Computed values

DFT-r2SCAN gives a single interstitial In atom in a-NbN (largest interstitial voids as initial sites, relaxed, arithmetic mean over sites) (remark: this method missed its lab check; a learned potential made the glass; other atoms move most in some hops; the glass settled further at some sites; single hops understate the barrier to diffusion) a minimum single-hop barrier of 1.96 eV.
RPBE on r2SCAN geometries gives a single interstitial Zn atom in a-TiB2 (largest interstitial voids as initial sites, relaxed, arithmetic mean over sites) (remark: the same calculation in r2SCAN missed its lab check; a learned potential made the glass; the glass settled further at some sites; single hops understate the barrier to diffusion) a minimum single-hop barrier of 1.80 eV.
PBEsol on r2SCAN geometries gives a single interstitial Sb atom in a-Ru37Ta37N26 (largest interstitial voids as initial sites, relaxed, arithmetic mean over sites) (remark: the same calculation in r2SCAN missed its lab check; a learned potential made the glass; single hops understate the barrier to diffusion) a minimum single-hop barrier of 3.10 eV and a solution energy at the saddle point of the lowest-barrier hop, relative to bulk Sb of 3.75 eV.
RPBE on r2SCAN geometries gives a single interstitial Nb atom in a-Ta75Si25 (largest interstitial voids as initial sites, relaxed, arithmetic mean over sites) (remark: the same calculation in r2SCAN missed its lab check; a learned potential made the glass; some hops end in hardly any well; single hops understate the barrier to diffusion) a minimum single-hop barrier of 1.69 eV and a solution energy at the saddle point of the lowest-barrier hop, relative to bulk Nb of 2.93 eV.
DFT-r2SCAN predicts that a single interstitial Be atom in a-Ta40W35Si25 (largest interstitial voids as initial sites, relaxed, arithmetic mean over sites) (remark: this method missed its lab check; a learned potential made the glass; the glass settled further at some sites; single hops understate the barrier to diffusion) has a minimum single-hop barrier of 1.49 eV and a solution energy at the saddle point of the lowest-barrier hop, relative to bulk Be of 1.35 eV.
RPBE on r2SCAN geometries predicts that an extra Nb atom in amorphous Hf41Si11N48 (relaxed from the largest voids, mean over sites) (remark: the same calculation in r2SCAN missed its lab check; a learned potential made the glass; single hops understate the barrier to diffusion) has a minimum single-hop barrier of 1.27 eV and a solution energy at the saddle point of the lowest-barrier hop, relative to bulk Nb of 2.26 eV.
PBEsol on r2SCAN geometries predicts that a single interstitial Na atom in a-ZrB2 (largest interstitial voids as initial sites, relaxed, arithmetic mean over sites) (remark: the same calculation in r2SCAN missed its lab check; a learned potential made the glass; single hops understate the barrier to diffusion) has a minimum single-hop barrier of 2.81 eV and a solution energy at the saddle point of the lowest-barrier hop, relative to bulk Na of 5.06 eV.
RPBE on r2SCAN geometries predicts that an extra In atom in amorphous Ni50Ta50 (relaxed from the largest voids, mean over sites) (remark: the same calculation in r2SCAN missed its lab check; a learned potential made the glass; single hops understate the barrier to diffusion) has a minimum single-hop barrier of 1.66 eV.
PBEsol on r2SCAN geometries gives a single interstitial Hf atom in a-WSi2 (largest interstitial voids as initial sites, relaxed, arithmetic mean over sites) (remark: the same calculation in r2SCAN missed its lab check; a learned potential made the glass; single hops understate the barrier to diffusion) a minimum single-hop barrier of 1.73 eV and a solution energy at the saddle point of the lowest-barrier hop, relative to bulk Hf of 0.41 eV.
DFT-r2SCAN predicts that a single interstitial Bi atom in a-Ni50Ta50 (largest interstitial voids as initial sites, relaxed, arithmetic mean over sites) (remark: this method missed its lab check; a learned potential made the glass; single hops understate the barrier to diffusion) has a minimum single-hop barrier of 1.61 eV.
RPBE on r2SCAN geometries gives a single interstitial Pt atom in a-Ti35Al15N50 (largest interstitial voids as initial sites, relaxed, arithmetic mean over sites) (remark: the same calculation in r2SCAN missed its lab check; a learned potential made the glass; other atoms move most in some hops; the glass settled further at some sites; single hops understate the barrier to diffusion) a minimum single-hop barrier of 1.36 eV and a solution energy at the saddle point of the lowest-barrier hop, relative to bulk Pt of 1.54 eV.